Computed values

| Formula | Symmetry | System | Theory | Remark | Result |
|---|---|---|---|---|---|
| ordered Hf0.5Zr0.5O2 | Pc, monoclinic | H interstitial (H_i), total magnetization (μB): 0 for q = +1, 1 for q = 0 | DD-r2SCAN + one-dimensional multiphonon theory with HSE06 coupling | one charge is never the lowest (negative U); from an extrapolated curve; near or past the s-wave limit, so it only shows fast capture; such values missed their lab check badly, and real capture can be far faster | direct non-radiative multiphonon capture cross-section for electrons at 300 K, defect initially in charge state +1 1.5e-13 cm² |
| reaction cyclo[C(CCH)CHCHCHCHCH]* → cyclo[C(CCH)CCHCHCHCH]* + H* on Mo(110) precovered with 10.7 O per nm² | - | in-plane cell area 1.12 nm² | RPBE//rev-vdW-DF2 | the layer has a lower arrangement that the search missed; the layer rearranges into a higher form than its reference, and a lower one may exist | transition-state energy relative to that on the clean surface, both referenced to the gas phase 1.91 eV |
| Ca3Ag2Al7 | R-3m, rhombohedral | geometry optimized at the r²SCAN level | r²SCAN | - | resistivity–mean free path product for transport along a, constant-λ approximation 13.4 ×10⁻¹⁶ Ω m²; (ρ₀λ)_c, constant mean free path 25.9 ×10⁻¹⁶ Ω m²; resistivity times electron mean free path (same λ for all states, from the directional mean of the conductivity) 16.0 ×10⁻¹⁶ Ω m² |
| CH3CH2CH2C(a) → CH3CH2CHC(a) + H(a) on NiAl(110)-Al/Ni | - | - | rev-vdW-DF2 | this method missed its lab check | intrinsic activation energy of the surface step, from the adsorbed reactant 0.73 eV |
| gas-phase reaction SiMe → Si + Me | - | - | PBE0-D3(BJ) | - | DH_298 (bond dissociation enthalpy) 293.5 kJ/mol; entropy change of the reaction at 298 K and 1 bar 115 J/(mol K) |
| missing O atom near the interface of amorphous HfO2 with amorphous In3GaZn2O8 | - | distance to interface 1 = 2.0 Å, in a-HfO2, neighbors 2 × Hf, 1 × Zn, EF − E_VBM(a-In3GaZn2O8) = 0, μ from the O2 molecule | r²SCAN | one site in one model; a lower structure may be missing; not checked against measurements | formation energy, charge state +2 1.38 eV |
| wurtzite AlN | - | Ir at the Al position (IrAl), lowest-energy configuration for each charge state | HSE06 | not checked against measurements | change in defect formation energy at -1.5% volumetric strain under hydrostatic deformation, charge state +2, Fermi level at the VBM 86 meV; change in defect formation energy at +1.5% volumetric strain under hydrostatic deformation, charge state +2, Fermi level at the VBM -84 meV; E_form(ε_biax = -2%) − E_form(ε_biax = 0), (001) plane, q = +2, EF = EV -43 meV; E_form(ε_biax = +2%) − E_form(ε_biax = 0), (001) plane, q = +2, EF = EV 50 meV; formation energy at -1% strain under [100] uniaxial stress relative to the unstrained crystal, charge state +2, energetically most favourable orientation, Fermi level at the valence band maximum -17 meV; formation energy at +1% strain under [100] uniaxial stress relative to the unstrained crystal, charge state +2, energetically most favourable orientation, Fermi level at the valence band maximum 13 meV |
| amorphous oxide with a metal composition of In:Ga:Zn = 2:1:1 | - | O atom (bonded to 4 In; 3.65 Å from the defect) at interstitial H (charge +1; as a hydroxyl; nearest metals Zn at 2.5 Å, In at 2.7 Å, In at 2.8 Å, In at 3.2 Å and In at 3.2 Å) | HSE06 on r2SCAN geometries | such values missed their lab check; a learned potential made the glass | NQCC C_Q for ¹⁷O 3.51 MHz |
| tetragonal (P42/nmc) ZrO2 with Y on 6.25% of the cation sites, compensating vacancies on 1.56% of the O sites and uncompensated vacancies on 3.12% of the O sites | - | stress-free, one quasi-random Zr30Y2O61 cell | LDA | not checked against measurements | smallest of the three pseudocubic lattice parameters 5.040 Å; intermediate pseudocubic lattice parameter 5.051 Å; longest pseudocubic lattice parameter 5.089 Å |
| free-standing (001) slab of polar orthorhombic (Pca21) ZrO2 with 8 cation layers | - | 27 Å² surface cell, each face with 2 O replaced at 2 F per O, polar along [001], faces identified by polarization as cut | HSE06 on r2SCAN+rVV10 geometries | not checked against measurements; the film left that phase as it relaxed, and what it became depends on the search | excess energy normalised to surface area, averaged over both sides, taking the crystal and free HF and H2O at 0 K as zero -1.587 J/m^2; E_rel w.r.t. bulk monoclinic P21/c, HF(g) and H2O(g) at 0 K -267.9 meV per cation; vacuum level of the positively polarized surface relative to the negatively polarized surface 0.01 eV |
| amorphous In-Ga-Zn oxide (In:Ga:Zn = 4:2:3) | - | O atom (bonded to 3 In and 1 Ga; 3.48 Å from the defect) at an O vacancy (charge +2; the missing O was bonded to 3 In; nearest metals In at 2.3 Å, In at 2.4 Å, In at 2.7 Å, Ga at 3.0 Å and Zn at 3.1 Å) | r²SCAN | not checked against measurements; a learned potential made the glass; includes a lasting rearrangement of the glass; without the cell's charged background, about 0.2 eV higher per unit of positive charge; with the core hole its sign may differ | ΔEB(O 1s, initial state) with respect to the pristine-film O average 0.41 eV; defect-induced initial-state shift in the O 1s binding energy of the same atom 0.05 eV |
| N2H4* dissociation to 2 NH2* on the Ru(0001) surface covered with 9.8 NH per nm² | - | in-plane cell area 1.02 nm² | optB88-vdW//rev-vdW-DF2 | the same calculation in rev-vdW-DF2 missed its lab check on clean surfaces' barriers; the barrier may be too high, as the path starts above the reactants' lowest state; the layer rearranges into a higher form than its reference, and a lower one may exist | transition-state energy relative to that on the clean surface, both referenced to the gas phase 1.19 eV |
| first transition state in the aqueous cleavage of the Si-O bond of SiF2-O in the ring SiF2O(SiH2O)4 (a cluster model of SiO2) by HF | - | 3 further explicit waters, etchant at 1 mol/L, associative path; at this point: Si-F forms and H transfer | ωB97M-V/SMD//B3LYP-D4 | - | WBI of the Si–O bond to the leaving group 0.74; IAO charge on the central Si atom 2.03 e; intrinsic atomic orbital (IAO) charge of the departing oxygen -1.01 e; forming-bond Si–F Wiberg index 0.16 |
| clean W(110) surface | - | (dimethylamino)dimethyl(octyl)silane adsorbed, A = 1.48 nm² per cell | optB88-vdW//r2SCAN+rVV10 | not checked against measurements; crowded by its periodic images | adsorption energy of the intact molecule, negative when bound -2.06 eV |
| zinc-blende InAs | F-43m, cubic | Mg at the In position (MgIn), defects of charge -1 at 1 × 10²⁰ cm⁻³, no scattering by free electrons or holes | HSE06 (partly with r2SCAN force constants) + T-matrix and Boltzmann transport | the same calculation in r2SCAN missed its lab check on dopants that give free carriers; the defect's scattering is probably a little low; the change in the bonds probably reaches beyond the atoms calculated | lattice contribution to the thermal conductivity at 200 K 28.5 W/m-K; lattice contribution to the thermal conductivity at 400 K 14.9 W/m-K; lattice contribution to the thermal conductivity at 600 K 9.70 W/m-K |
| InGaZnO4 (amorphous, low density, 5.24 g/cm³) | - | O atom (bonded to 2 In, 1 Ga and 1 Zn at 1.89 to 2.50 Å), melt-quench model no. 8, without defects | LAK on r2SCAN geometries | such values missed their lab check; a learned potential made the glass | NQCC C_Q for ¹⁷O 2.42 MHz |
| gas-phase reaction AsH2Et → AsH + C2H6 | - | - | transition-state theory on r2SCAN-D4//PBE0-D3(BJ) | not checked against measurements; the products need a change of spin | common logarithm of the unimolecular rate coefficient in the high-pressure limit (s⁻¹), 200 °C -8.6; common logarithm of the unimolecular rate coefficient in the high-pressure limit (s⁻¹), 300 °C -4.7; common logarithm of the unimolecular rate coefficient in the high-pressure limit (s⁻¹), 400 °C -2.0 |
| wurtzite GaN | P6_3mc, hexagonal | C at the Ga position (CGa) | DD-RSH-CAM | this method missed its lab check | highest thermodynamically stable charge state 1 e; minimum stable charge state 0.00 e |
| interface between Si2N2O and Si(001) | - | Si dangling bond (backed by three Si, a centre of the Pb family) with added H near the interface, 0.9 Å on the silicon side of interface no. 1 | HSE06 | one site in one model; a lower structure may be missing; this method missed its lab check | binding energy Eb (> 0 if bound) with respect to the H interstitial 8.4 Å deep in Si, for EF at the Si VBM 1.65 eV; energy required to move the bound H to an interstitial site 8.4 Å into the Si when the Fermi level lies at mid-gap of Si 2.34 eV; binding energy relative to interstitial H at a depth of 8.4 Å in the Si (positive if bound) with the Fermi level at the Si conduction band minimum 2.30 eV |
| gaseous LuS | - | name: lutetium monosulfide | B2GP-PLYP-D3(BJ)//ωB97X-D3(BJ) | not checked against measurements | first vertical ionization energy 6.86 eV; adiabatic ionization energy 6.88 eV; vertical electron affinity EA_v 1.73 eV; adiabatic electron affinity Eea 1.82 eV; anion vertical electron detachment energy (VEDE) 1.82 eV |
| zinc-blende Si0.5Ge0.5 | - | Cu interstitial (Cu_i), an ordered alloy, charge 0, spin 1/2, about Td symmetry, nucleus: Cu with 4 Si at 2.45 Å and 6 Ge at 2.80 to 2.81 Å, part of the defect and with the most spin | r2SCAN on HSE06 geometries | probably depends on the cell's size | Voronoi atomic spin population ρ 0.131 electrons |
| bilayer of α-In2Se3-type Ga2Se3 (fourfold side down) on α-In2Se3-type Ga2Se3 (fourfold side up) in AcBbA AcCbA stacking | - | stacking written from the bottom layer up, anion sites capitalized | LDA | not checked against measurements | energy relative to AcBbA BaAcB stacking 61.08 meV per unit cell; d_int (distance between the layers' facing atomic planes) 3.853 Å |
| pseudomorphic V on W(110) | - | - | r2SCAN+rVV10 | this method missed its lab check on wetting | film growth energy per atom for ML 1 with unstrained bulk metal as the reference (negative sign = wetting) -0.38 eV; formation energy per atom of monolayer 2 relative to the unstrained bulk metal -0.18 eV; formation energy per atom of monolayer 3 relative to the unstrained bulk metal -0.04 eV; change in surface energy on adding the first monolayer, relative to the bulk metal -0.85 J/m^2; adsorption energy per atom of the first monolayer, free-atom reference (positive = exothermic) 5.29 eV; burial energy per atom of the first monolayer, below the substrate's top layer 0.06 eV |
| C2H5(ads) → C2H4(ads) + H(ads) on Si-terminated Mo3Si(110) | - | - | harmonic transition-state theory on RPBE//rev-vdW-DF2 | - | decadic logarithm of the forward rate coefficient in s⁻¹ at 200 °C -0.7; decadic logarithm of the forward rate coefficient in s⁻¹ at 300 °C 1.5; decadic logarithm of the forward rate coefficient in s⁻¹ at 400 °C 3.1; log10 of the backward rate constant in site⁻¹ s⁻¹ at 300 °C and unit coverages 10.0 |
| free-standing monolayer h-BN with a four-atom hole (one N and its three neighbours) whose 6 rim atoms are O-substituted, plus one adsorbed Ga atom | - | adsorption geometry, 68-atom sheet under periodic boundary conditions | HSE06+rVV10 on r2SCAN+rVV10 geometries | - | energy of the highest occupied state referenced to the atom-side vacuum level -2.73 eV; E_LUMO vs. vacuum level on the side with the atom -1.54 eV |
| Al2O3/In0.5Ga0.5As(001) with the substrate ending in a cation plane | - | model's 5 In atoms bonded to two As and two O in the In0.5Ga0.5As in a stack | PBEsol on HSE06 geometries | atoms' shifts narrowly missed their lab check; one small model of the interface; the alloy is an ordered stand-in | average initial-state binding-energy shift ΔEB of the In 3d level from its mean in the interior of the In0.5Ga0.5As -0.08 eV; minimum In 3d binding-energy shift in the initial-state approximation, referenced to the mean line inside the In0.5Ga0.5As -0.22 eV; max ΔBE(In 3d), initial state only, vs. the mean line inside the In0.5Ga0.5As 0.10 eV |
| BP | F-43m | antiphase boundary on (110) | r²SCAN | - | expansion normal to the fault plane 0.003 Å |
| Si-I | - | substitutional Co atom (CoSi), charge state q = 0, spin S = 1/2, defect density 1×10²⁰ cm⁻³ | PBEsol (partly with r2SCAN force constants) + T-matrix and Boltzmann transport | the same calculation in r2SCAN missed its lab check; leaves out scattering by the defect's spin or reorientation; rough, as its electronic state depends on the k-points | average inverse relaxation time for phonon-defect scattering at 1 THz (mass term only) 0.042 ns⁻¹; average inverse relaxation time for phonon-defect scattering at 1.5 THz (mass term only) 0.25 ns⁻¹; average inverse relaxation time for phonon-defect scattering at 2 THz (mass term only) 1.1 ns⁻¹; average inverse relaxation time for phonon-defect scattering at 3 THz (mass term only) 27 ns⁻¹; average inverse relaxation time for phonon-defect scattering at 4 THz (mass term only) 40 ns⁻¹; average inverse relaxation time for phonon-defect scattering at 6 THz (mass term only) 24 ns⁻¹ |
| the gas-phase dissociation WPhCl5⁻ → WCl5⁻ + Ph | - | - | ωB97M-V//ωB97X-D3(BJ) | not checked against measurements; far from the other functionals | dissociation energy at 0 K 1.92 eV |
| tetragonal P42/nmc ZrO2 co-doped with Ga on 3.12% of cation sites and F on 1.56% of anion sites | - | unstressed, disorder represented by a single Zr31GaO63F quasirandom cell | r2SCAN+rVV10 | not checked against measurements | arithmetic mean of the Voigt and Reuss bulk moduli 186 GPa; Hill-averaged shear modulus 68 GPa |
| SiCl4 on bare tetragonal rutile GeO2(110) | - | coverage 0.93 per nm², reacted: split into SiCl3 (on O) and Cl (on Ge), 1 Si-Cl bond opened | rev-vdW-DF2//r2SCAN+rVV10 | not checked against measurements; depends on the slab's thickness; other products may be lower | E_ads for reactive adsorption from the gas phase (negative if exothermic) -1.62 eV |
| alpha-TeO2 | P4_12_12, tetragonal | W at the Te position (WTe), under the most favourable growth conditions for the dopant, Δμ_W = -4.5 eV and Δμ_Te = 0 eV relative to the elemental phases | r2SCAN with HSE06 band edges | not checked against measurements | formation energy at the VBM for charge state +2 -2.06 eV; formation energy at the VBM for charge state +1 0.08 eV; formation energy at the VBM for charge state 0 2.02 eV |